1. W$_{2}$MoO$_{9}$ [Cmmm]: PW91 formation energy per atom -2.17 eV per atom
2. ScSbSe2Te [R3m], +2.25% uniaxial strain along [1-100]: HSEsol calculated VBM–CBM gap 0.69 eV